formula  symmetry  method  ΔE<sub>f</sub> [eV/atom]
BeF<sub>30</sub>Mg<sub>4</sub>Si<sub>5</sub>  P-1  r²SCAN  -3.54